According to DFT-PBEsol, a sheet of Ti2Te2P has a work function Φ of 5.0 eV. At the DFT-PBEsol level, the (0 1 0) surface of AuPdSn8 [C222] (5.8 Å film) shows a work function Φ of 4.2 eV. According to DFT (LDA), Hf-site vanadium in a sheet of HfSTe (under +2% of biaxial strain in its plane, 25% V) (remark: doubtful) has a work function Φ of 5.5 eV. According to DFT-PBE, the (11-20) surface of RuIr [P-6m2] (9.6 Å film) has a work function Φ of 4.7 eV. According to DFT-HSE06, the (0001) surface of WSn2 [P6222] (15.0 Å film) has a work function Φ of 4.2 eV. At the DFT (LDA) level, the (11-20) surface of AgCuAl3 [P3m1] (4.2 Å film) shows a work function Φ of 4.6 eV. According to DFT-r2SCAN, an ultrathin sheet of F2I2KY [R3m] (3 layers) (remark: doubtful) has a work function Φ of 6.7 eV. At the PW91 level, a (001)-oriented film of manganese(II) oxide (about 11 Å thick, with Co for the outermost Mn) shows a work function Φ of 3.8 eV. At the revPBE level, the (1 1 0) surface of Al2CHf6N [C2/m] (12.7 Å film) shows a work function Φ of 2.7 eV. At the DFT-PBEsol level, the (0 1 0) surface of ordered TiGe0.5Si1.5 [P2/c] (8.3 Å film) shows a work function Φ of 4.5 eV. At the DFT-PBE level, an ultrathin sheet of ReSTe [P63mc] (3 layers) (remark: doubtful) shows a work function Φ of 2.9 eV. At the RPBE level, the (001) surface of CdO [Fm-3m] (11.8 Å film) (remark: doubtful) shows a work function Φ of 4.7 eV.